Simulation summary

Compound  Case  Method  Remark  Result
pristine TiN(100)  reaction CHO2* → H* + CO2 at a full inhibitor layer of HCOOH (bound by HCOOH → CHO2* + ½ H2; 5.6 per nm²), 1.78 nm² periodic slab model  transition-state theory on rev-vdW-DF2//r2SCAN+rVV10  r2SCAN+rVV10 missed its lab check on layers' densities and losses; a higher saddle may lie on the way  log10 of the net turnover frequency in s⁻¹ at 150 °C, neglecting competing reactions -12.8; log10 of the net turnover frequency in s⁻¹ at 250 °C, neglecting competing reactions -7.1; log10 of the net turnover frequency in s⁻¹ at 350 °C, neglecting competing reactions -3.2; log10 of the net turnover frequency in s⁻¹ at 450 °C, neglecting competing reactions -0.5
amorphous Al₂O₃ surface with an OH density of 7.2 nm⁻²  reaction [C4H7O2]* + MoCl5 → Cl* + [C4H7O2]MoCl4* at a full inhibitor layer of butanoic acid (bound by nPrCOOH + OH* → C4H7O2* + H2O; 4.5 per nm²), less one molecule per cell,, surface cell area 1.11 nm², p = 10 Pa  transition-state theory on HSE06-D3(BJ)//r2SCAN+rVV10  not checked against measurements; an unconfirmed saddle; its electronic state is in doubt; one patch of a glass that a learned potential made; the product can fall back, so it assumes a further step that takes 1 s; the reference layer relaxed to a lower form; the slab has a lower form; with estimated vibrations  log10 of the net turnover frequency in s⁻¹ at 250 °C, neglecting competing reactions -16.7; log10 of the net turnover frequency in s⁻¹ at 400 °C, neglecting competing reactions -15.1; log10 of the net turnover frequency in s⁻¹ at 550 °C, neglecting competing reactions -14.9
a-Si₃N₄ with 4.3 NH₂/nm² and 4.3 NH/nm²  reaction N-H* + HfCp(NMe2)3 → N-Hf(C5H5)(NMe2)2* + HNMe2 (HfCp(NMe2)3 = (cyclopentadienyl)tris(dimethylamido)hafnium) at a full inhibitor layer of CF3COOH (bound by CF3COOH + NH2* → C2O2F3* + NH3; 3.4 per nm²), less one molecule per cell,, surface cell area 1.16 nm², p = 10 Pa  transition-state theory on ωB97M-V//r2SCAN+rVV10  not checked against measurements; an unconfirmed saddle; its edge-sharing tetrahedra may be unusually reactive; one patch of a glass that a learned potential made; the slab has a lower form; with estimated vibrations  log10 of the net turnover frequency in s⁻¹ at 150 °C, neglecting competing reactions -11.2; log10 of the net turnover frequency in s⁻¹ at 250 °C, neglecting competing reactions -10.3; log10 of the net turnover frequency in s⁻¹ at 350 °C, neglecting competing reactions -9.7
clean C54-TiSi₂(001)  reaction MoCl5 → MoCl4* + Cl* at a full inhibitor layer of acetylacetone (enol) (bound by Hacac → C5H7O2* + H*; 2.6 per nm²), surface cell area 1.57 nm², p = 10 Pa  transition-state theory on rev-vdW-DF2//r2SCAN+rVV10  not checked against measurements; an unconfirmed saddle; each molecule is taken to wait as the bound ion; its electronic state is in doubt; other bonds change too; the adsorbed precursor is ionized, so this holds only at about one per cell; the inhibitors move aside, over an unknown barrier; the product can fall back, so it assumes a further step that takes 1 s; the slab has a lower form; with estimated vibrations  log10 of the net turnover frequency in s⁻¹ at 250 °C, neglecting competing reactions 0.3; log10 of the net turnover frequency in s⁻¹ at 400 °C, neglecting competing reactions 0.0; log10 of the net turnover frequency in s⁻¹ at 550 °C, neglecting competing reactions -2.0
amorphous HfO₂ surface with an OH density of 6.7 nm⁻²  reaction O-[C4H12NSi]* + Hf(MeCp)2Me2 → O-Hf(MeCp)2Me* + [C4H12NSi]Me (Hf(MeCp)2Me2 = dimethylbis(methylcyclopentadienyl)hafnium) at a full inhibitor layer of bis(dimethylamino)dimethylsilane (bound by SiMe2(NMe2)2 + H* → SiC4H12N* + C2H7N; 1.7 per nm²), less one molecule per cell,, surface cell area 1.19 nm², p = 10 Pa  transition-state theory on optB88-vdW//r2SCAN+rVV10  not checked against measurements; an unconfirmed saddle; one patch of a glass that a learned potential made; other bonds change too; with estimated vibrations  log10 of the net turnover frequency in s⁻¹ at 150 °C, neglecting competing reactions -23.4; log10 of the net turnover frequency in s⁻¹ at 250 °C, neglecting competing reactions -17.2; log10 of the net turnover frequency in s⁻¹ at 350 °C, neglecting competing reactions -14.8
clean W(110) surface  reaction Mo(NtBu)2(NMe2)2 → Mo(NtBu)(NMe2)2* + NtBu* (Mo(NtBu)2(NMe2)2 = bis(tert-butylimido)bis(dimethylamido)molybdenum) at a full inhibitor layer of acetic acid (bound by AcOH → C2H3O2* + ½ H2; 7.4 per nm²), less one molecule per cell,, surface cell area 1.48 nm², p = 10 Pa  transition-state theory on optB88-vdW//r2SCAN+rVV10  not checked against measurements; a surface atom is drawn up, over an unknown barrier; from a constrained structure, not a true saddle; the final products' energy is unknown; the inhibitors move aside, over an unknown barrier; with estimated vibrations  log10 of the net turnover frequency in s⁻¹ at 150 °C, neglecting competing reactions -96.7; log10 of the net turnover frequency in s⁻¹ at 250 °C, neglecting competing reactions -79.5; log10 of the net turnover frequency in s⁻¹ at 350 °C, neglecting competing reactions -67.8
amorphous SiO2 with 4.1 OH per nm²  reaction O-H* + AlMe2(OiPr) → O-AlMe2* + iPrOH (AlMe2(OiPr) = isopropoxodimethylaluminium) at a full inhibitor layer of acetic acid (bound by AcOH + OH* → C2H3O2* + H2O; 3.4 per nm²), less one molecule per cell,, 1.45 nm² cell, gas at 10 Pa  transition-state theory on r2SCAN+rVV10  not checked against measurements; one patch of a glass that a learned potential made; the slab has a lower form; with estimated vibrations  log10 of the net turnover frequency in s⁻¹ at 150 °C, neglecting competing reactions 4.4; log10 of the net turnover frequency in s⁻¹ at 250 °C, neglecting competing reactions 4.3; log10 of the net turnover frequency in s⁻¹ at 350 °C, neglecting competing reactions 4.2
Si(110), with one H on each top Si atom  reaction Si-H* + PCl3 → Si-Cl* + PHCl2, 1.25 nm² cell, gas at 10 Pa  transition-state theory on ωB97M-V//r2SCAN+rVV10  r2SCAN+rVV10 missed its lab check on sticking probabilities  log10 of the net turnover frequency in s⁻¹ at 150 °C, neglecting competing reactions -22.2; log10 of the net turnover frequency in s⁻¹ at 250 °C, neglecting competing reactions -17.9; log10 of the net turnover frequency in s⁻¹ at 350 °C, neglecting competing reactions -15.0; log10 of the net turnover frequency in s⁻¹ at 450 °C, neglecting competing reactions -12.8
clean Cu(111) surface  reaction RuCp2 → C10H9Ru* + H* (by C-H scission; RuCp2 = bis(cyclopentadienyl)ruthenium) at a full inhibitor layer of ethanol (bound by EtOH → C2H5O* + ½ H2; 4.7 per nm²), surface cell area 1.48 nm², p = 10 Pa  transition-state theory on r2SCAN+rVV10  not checked against measurements; an unconfirmed saddle; assumes that the H is carried off; the inhibitors move aside, over an unknown barrier; with estimated vibrations  log10 of the net turnover frequency in s⁻¹ at 150 °C, neglecting competing reactions -12.0; log10 of the net turnover frequency in s⁻¹ at 250 °C, neglecting competing reactions -9.7; log10 of the net turnover frequency in s⁻¹ at 350 °C, neglecting competing reactions -8.0
Si0.5Ge0.5(100), with OH on each dimer's Si and H on its Ge, on alternate sides of the row  reaction OH* + BuSH → SBu* + H2O (BuSH = butanethiol), surface cell area 1.22 nm², p = 10 Pa  transition-state theory on HSE06-D3(BJ)//r2SCAN+rVV10  r2SCAN+rVV10 missed its lab check on sticking probabilities; one random arrangement of the alloy; with estimated vibrations  log10 of the net turnover frequency in s⁻¹ at 150 °C, neglecting competing reactions -9.8; log10 of the net turnover frequency in s⁻¹ at 250 °C, neglecting competing reactions -8.2; log10 of the net turnover frequency in s⁻¹ at 350 °C, neglecting competing reactions -7.1; log10 of the net turnover frequency in s⁻¹ at 450 °C, neglecting competing reactions -6.3
amorphous TiO2 with 4.1 OH per nm²  reaction O-H* + Ru(tmm)(CO)3 → O-Ru(CO)3(tmm·H)* (Ru(tmm)(CO)3 = tricarbonyl(trimethylenemethane)ruthenium), 1.46 nm² cell, gas at 10 Pa  transition-state theory on rev-vdW-DF2//r2SCAN+rVV10  this method missed its lab check on sticking probabilities; one patch of a glass that a learned potential made; the product can fall back, so it assumes a further step that takes 1 s  log10 of the net turnover frequency in s⁻¹ at 150 °C, neglecting competing reactions -5.7; log10 of the net turnover frequency in s⁻¹ at 250 °C, neglecting competing reactions -5.3; log10 of the net turnover frequency in s⁻¹ at 350 °C, neglecting competing reactions -6.6; log10 of the net turnover frequency in s⁻¹ at 450 °C, neglecting competing reactions -7.6
amorphous Ta₂O₅ surface with an OH density of 4.7 nm⁻²  reaction HfI4 → HfI3* + I*, surface cell area 1.27 nm², p = 10 Pa  transition-state theory on r2SCAN+rVV10  this method missed its lab check on sticking probabilities; a lower path may exist; includes a surface proton's move; one patch of a glass that a learned potential made; the product can fall back, so it assumes a further step that takes 1 s; the saddle covers only part of the step; the slab has a lower form; with estimated vibrations  log10 of the net turnover frequency in s⁻¹ at 150 °C, neglecting competing reactions -6.5; log10 of the net turnover frequency in s⁻¹ at 250 °C, neglecting competing reactions -5.5; log10 of the net turnover frequency in s⁻¹ at 350 °C, neglecting competing reactions -4.9; log10 of the net turnover frequency in s⁻¹ at 450 °C, neglecting competing reactions -4.4
clean Ru(0001) surface  reaction Ru(tmm)(CO)3 → Ru(tmm)(CO)3* (between the inhibitors; Ru(tmm)(CO)3 = tricarbonyl(trimethylenemethane)ruthenium) at a full inhibitor layer of butylamine (bound by BuNH2 → C4H10N* + ½ H2; 2.5 per nm²), surface cell area 1.57 nm², p = 10 Pa  transition-state theory on optB88-vdW//r2SCAN+rVV10  not checked against measurements; from a constrained structure, not a true saddle; the inhibitors move aside, over an unknown barrier; the top may be a constrained point on the way into the layer; with estimated vibrations  log10 of the net turnover frequency in s⁻¹ at 150 °C, neglecting competing reactions -6.9; log10 of the net turnover frequency in s⁻¹ at 250 °C, neglecting competing reactions -5.7; log10 of the net turnover frequency in s⁻¹ at 350 °C, neglecting competing reactions -4.9
native oxide of tungsten, modeled as amorphous WO₃ with 4.1 OH per nm²  reaction O-H* + Ru(tmm)(CO)3 → O-Ru(CO)3(tmm·H)* (Ru(tmm)(CO)3 = tricarbonyl(trimethylenemethane)ruthenium) at a full inhibitor layer of (dimethylamino)trimethylsilane (bound by SiMe3(NMe2) + H* → SiC3H9* + C2H7N; 2.7 per nm²), surface cell area 1.46 nm², p = 10 Pa  transition-state theory on optB88-vdW//r2SCAN+rVV10  not checked against measurements; a higher saddle may lie on the way; one patch of a glass that a learned potential made; the product can fall back, so it assumes a further step that takes 1 s; with estimated vibrations  log10 of the net turnover frequency in s⁻¹ at 150 °C, neglecting competing reactions -40.5; log10 of the net turnover frequency in s⁻¹ at 250 °C, neglecting competing reactions -35.4; log10 of the net turnover frequency in s⁻¹ at 350 °C, neglecting competing reactions -32.0
clean Mo(110) surface  reaction MoCl5 → MoCl4* + Cl* at a full inhibitor layer of bis(dimethylamino)dimethylsilane (bound by SiMe2(NMe2)2 → SiC6H17N2* + ½ H2; 2.0 per nm²), surface cell area 1.54 nm², p = 10 Pa  transition-state theory on rev-vdW-DF2//r2SCAN+rVV10  not checked against measurements; from a constrained structure, not a true saddle; other bonds change too; the adsorbed precursor is ionized, so this holds only at about one per cell; the inhibitors move aside, over an unknown barrier; with estimated vibrations  log10 of the net turnover frequency in s⁻¹ at 250 °C, neglecting competing reactions 4.1; log10 of the net turnover frequency in s⁻¹ at 400 °C, neglecting competing reactions 4.1; log10 of the net turnover frequency in s⁻¹ at 550 °C, neglecting competing reactions 4.0